Calculated properties

InAlBN3 (space group No. 8); DFT (PBEsol); shear modulus (Hill average) 67.59 GPa; Young's modulus (Hill average) 178.0 GPa
Zr2S2SeTe (space group No. 6), two-dimensional crystal, 1-layer slab; MACE-MPA-0 (machine-learned potential) (remark: doubtful: it includes the strain energy of another functional's geometry); energy of formation -1.32 eV/atom
Sb4SeS3I4 (space group No. 6); PET-MAD-S 1.6+D3(BJ) (machine-learned potential); shear modulus (Hill average) 11.28 GPa; Young's modulus (Hill average) 28.72 GPa; highest zone-centre vibration of the computed cell 320.0 cm⁻¹; energy of mixing from SbSeI and SbSI in the Pnma structure 1.941 meV/atom; Poisson's ratio (Hill average) 0.273
In4TeSeS2 (space group P3m1), neutral In-on-Se antisite, 32-atom cell; PBE+D3(BJ) (remark: doubtful); net spin moment of the cell 0.335 μB; largest spin moment on one atom 0.044 μB